{"formula": "AlOCl", "sg": "Pmmn, No. 59", "case": "two-dimensional (2D) nanosheet, 1-layer", "xc": "r2SCAN+D3(BJ)", "ionization potential [eV]": 8.2}
{"formula": "Zr₃C₂(0001) surface", "sg": "R3̄c, No. 167", "case": "5.4 Å thick layer", "xc": "PBEsol", "density of states within about 0.4 eV of the Fermi level [states/eV per atom]": 0.975}
{"formula": "Si2CGe", "sg": "Pmn21", "case": "(100) surface, 11.7 Å film", "xc": "PBEsol", "remark": "doubtful: it includes the strain energy of another functional's geometry", "surface energy [J/m²]": 0.7}
{"formula": "MgCdZn₂O₄", "sg": "Amm2, No. 38", "xc": "PBE", "remark": "doubtful: it includes the strain energy of another functional's geometry", "energy of formation [eV per atom]": -1.6}